LaIn3 (#221) (nonmagnetic calculation) was studied in r2SCAN, where its volume equals 27.1 Å³ per atom. Within r²SCANh, Cu16Ga15SbTe16S16 (#1) is found to have a volume of 22.8 Å³ per atom. LaSc2Te4 (Pnma) was studied in r²SCAN+rVV10, where its volume equals 29.7 Å³ per atom. beta-ZrNI was studied in r²SCAN+rVV10, where its volume equals 21.1 Å³ per atom. Within r2SCAN, MnFe2Co3 (#123) is found to have a volume of 11.5 Å³ per atom. Within r2SCAN, Li2SnN2 (P-3m1) is found to have a volume of 10.0 Å³ per atom. Mg26GeSe27 (#225) was studied in r²SCANh, where its volume equals 20.5 Å³ per atom. ordered In0.5Ga0.5N (#122) was studied in r2SCAN, where its volume equals 13.3 Å³ per atom.